DFT results

formula  space group  case  experimental value  functional  remark  result
indium gallium aluminum phosphide (In3GaAl4P8)  P3m1  Si at the Ga position, site fraction 1/4  -  HSE06  doubtful  theoretical largest energy gap near the Fermi level 0.885 eV; total spin magnetic moment of the cell 0.500 μB; maximum local spin moment 0.028 μB
Ge3Bi2S6  R3m  neutral S vacancy (site 1 of 6), 33-atom cell  -  LDA  -  electronic density of states near the Fermi level (within about 0.4 eV) 0.241 states/eV per atom
IrB3  P-6m2  (11-20) surface, 7.3 Å film  -  PET-OMAD-S (machine-learned potential)  -  surface energy per unit area 2.27 J m-2
Co2CuAl2 intermetallic  I4/mmm  -  -  PBEsol  without LO-TO splitting  highest phonon wavenumber at q = 0 (without LO–TO splitting) 317 cm^-1
palladium cobalt tantalum selenide (PdCo2Ta4Se12)  C2/m  isolated sheet, thickness of 2 layers  -  r2SCAN+D3(BJ)  -  WF 5.36 eV
TiAl3-type Pd3In  I4/mmm  Bi substituting for Pd (site 2 of 2), 1 in 24  -  HSE12s  -  electronic density of states near the Fermi level (within about 0.4 eV) 0.280 states/eV per atom
gallium aluminum arsenide (GaAl2As3)  P6_3mc  (10-10) facet, d_slab = 3.5 Å  -  LDA  doubtful: it includes the strain energy of another functional's geometry  surface energy per unit area 0.65 J m-2
Zr4GeSi  P4/mcc  (101) surface, 4.1 Å film  -  r2SCAN+SOC  -  theoretical bandgap energy 0.00 eV
Sr3CaIrO6  R-3c  P substituting for O, 1 in 24  -  MACE-MPA-0 (machine-learned potential)  -  substitution energy E_sub 4.89 eV
8H-ZnS  P6_3mc  -  band gap = 3.83 eV (8H)  LDA  -  theoretical largest energy gap near the Fermi level 2.077 eV; theoretical E_gap (HOMO-LUMO) 2.077 eV
barium platinum tin germanide (BaPtSnGe2)  I4mm  Pd at the Pt position, site fraction 1/5  -  r2SCAN+SOC  -  electronic density of states near the Fermi level (within about 0.4 eV) 0.347 states/eV per atom
mercury magnesium zinc selenide (Hg2MgZnSe4)  I-4  -  -  HSE12s  -  cell volume per atom 26.8 Å³ per atom